Q: What does r²SCAN+rVV10 give for the reaction O-H* + RuCpEt(CO)2 → O-RuEt(CO)2* + CpH (RuCpEt(CO)2 = dicarbonyl(cyclopentadienyl)(ethyl)ruthenium) at a full inhibitor layer of acetic acid (bound by AcOH + OH* → C2H3O2* + H2O; 0.7 per nm²) on methylated amorphous SiO2 (a model of SiOCH), with 2.8 Si-CH3 and 1.4 OH per nm² (1.45 nm² cell) (remark: one patch of a glass that a learned potential made; the slab may have a lower form)?
A: The reacting H-C distance at the transition state is 1.30 Å, the reacting Ru-O distance at the transition state is 2.10 Å, the reacting O-H distance at the transition state is 1.34 Å, the reacting Ru-C distance at the transition state (shortest of 5) is 2.50 Å and the reacting Ru-C distance at the transition state (longest of 5) is 3.27 Å.